1. Nb5AlSn2 [I4/mcm], (101) surface, 11.6 Å film: r²SCAN D(E) averaged from about 0.2 eV below to about 0.2 eV above EF 0.669 states/eV per atom
2. Au4SnGeSb2 [No. 74]: optB88-vdW (remark: doubtful: it includes the strain energy of another functional's geometry) heat of formation 0.08 eV/atom
3. CaTlSCl [No. 160], nanosheet, 2 monolayers: optB88-vdW energy of cleavage 0.62 J/m^2
4. Sc4InGaN2 [P-6m2], (11-20) surface, 4.8 Å film: r2SCAN+SOC D(E) averaged from about 0.2 eV below to about 0.2 eV above EF 0.709 states/eV per atom
5. Cu4Zn2Sn2CSe7 [Cm], middle pair: r2SCAN+D3(BJ) calculated gap between the highest occupied and lowest unoccupied levels 0.000 eV
6. ScGa2AlO6(001) [No. 15], 10.3 Å thick film: HISS E_vac − E_VBM 8.23 eV
7. cubic Rb2PdI6, barium dopant on a rubidium site (BaRb), substitution level 1/8: HSE (remark: doubtful) substitution energy -2.50 eV
8. Mg4Y5Zn [P4/mmm], (101) surface, 10.8 Å film: vdW-DF3-opt1 D(E) averaged from about 0.2 eV below to about 0.2 eV above EF 1.255 states/eV per atom
9. LaCe3In2Ge4 [No. 38]: GGA-PBEsol average nearest-neighbor distance around Ce (CN = 15) 3.434 Å
10. Zr3Ni4Si2Ge2 [Cm]: MACE-MPA-0 (machine-learned potential) heat of formation -0.79 eV/atom
11. V4N3, slab cut parallel to the (100) plane, ≈8 Å thick, V → Fe substitution at the outermost V sites: GGA-PBEsol mean nearest-neighbour (NN) spacing 1.945 Å, height difference Δz between the highest and lowest atoms 6.300 Å, nearest-neighbour separation between a substitutional atom and the host film 1.918 Å
12. Fe3B4 [No. 71]: GGA-PBEsol D(E) averaged from about 0.4 eV below to about 0.4 eV above EF 0.612 states/eV per atom, spin polarisation in the vicinity of the Fermi level -32.78 %, largest single-site spin moment (m_max) 1.179 μB
13. Pb2SnS2Se(10-10) [No. 164], 10.9 Å thick film: HSE surface formation energy 0.25 J/m^2
14. SrPd4Bi2 [No. 140], neutral hydrogen interstitial defect (H_i), 28-atom supercell, elemental reference states: AM05 (remark: doubtful: it includes the strain energy of another functional's geometry) formation energy 0.23 eV
15. NaBTiO4 [I-4], (100) surface, 4.9 Å film: HISS E_vac − E_VBM 7.39 eV
16. Mg2AlGa3O8 [No. 8]: GGA-PBEsol ⟨ε∞⟩ 3.725, directionally averaged long-wavelength refractive index 1.930
17. La2RhNi3Si4 [No. 115], neutral interstitial lanthanum (La_i), 30-atom supercell, elemental reference states: GGA-PBEsol formation energy 4.84 eV
18. CsAsH(010) [No. 12], 5.6 Å thick film: DFT-LDA calculated band gap 0.56 eV
19. Ru5Rh(100) [No. 12], 4.7 Å thick film: r²SCAN mean nearest-neighbour (NN) spacing 2.508 Å, slab thickness d between the centres of the outermost atoms 3.982 Å, separation of the closest pair of atoms 2.460 Å
20. Sc8P4Se3S [No. 42]: GGA-PBEsol heat of formation -1.73 eV/atom
21. Ru4SbAs3S4 [No. 1]: GGA-PBEsol atomic volume 16.5 Å3/atom
22. NaCu3ZrTe2S2 [No. 35]: mBJ harmonic mean of the directional hole effective masses 0.695 mₑ
23. Pd5SnSe [No. 123], neutral vacant selenium site (VSe), 28-atom supercell, elemental reference states: GGA-PBEsol formation energy 1.50 eV
24. HfNb2Si2, (100) film, about 10 Å thick (on the ordered crystal's own axes): GGA-PBEsol workfunction 4.21 eV